Zr<sub>3</sub>TiN<sub>4</sub> (#139), P<sub>N</sub> center (next to 1 Ti and 5 Zr), 1-in-16 replacement / BEEF-vdW / density of states within about 0.4 eV of the Fermi energy: 0.436 states/eV per atom
CoPtGe<sub>4</sub> (#166), Ni<sub>Pt</sub> center, 1-in-4 replacement / r2SCAN+rVV10 / density of states within about 0.4 eV of the Fermi energy: 0.290 states/eV per atom
V<sub>4</sub>InAlC<sub>2</sub> (#187), In<sub>Al</sub><sup>×</sup> center, periodic cell with 32 atoms / GGA-PBEsol / density of states within about 0.4 eV of the Fermi energy: 0.600 states/eV per atom
YCd<sub>3</sub> (#71) / GGA-PBEsol / density of states within about 0.4 eV of the Fermi energy: 0.331 states/eV per atom